Crystal & Space group & Functional & Net moment [μB/atom] \\
\hline
LuNiCuAs & I4$_1$/amd & DFT-PBE & 0.00 \\